DFT results

LaLiCdAs2 (P3m1, trigonal) by LDA -> theoretical lowest direct bandgap 1.017 eV
Sc5OsPd4 (P4/mmm, tetragonal) by SevenNet-l3i5 (machine-learned potential) -> elastic tensor component C44 30.92 GPa, isotropic Poisson ratio (VRH) 0.406, longitudinal acoustic velocity (polycrystalline average) 4.556 km/s, speed of sound (shear waves, polycrystal) 1.809 km/s, Debye temperature from elastic constants 233.2 K